First-principles data

trigonal Nb5MoN6 (P-31m, trigonal) by v2-sregTM -> density of electronic states g(E) within roughly 0.4 eV on either side of the Fermi level 0.350 states/eV per atom